Compound, Case, Method, Remark, Reaction energy of the ligand's uptake [eV]
"GaN(0001), with three Cl for every four top Ga atoms", "reaction Ga* + Cl* + Htfac(g) → Ga(tfac)* + HCl(g) (tfac = trifluoroacetylacetonate) at a top Ga atom (originally bonded to 3 N and 2 Cl), 1.05 nm² cell", r2SCAN+rVV10, not checked against measurements; the polar slab has an unscreened field, 0.01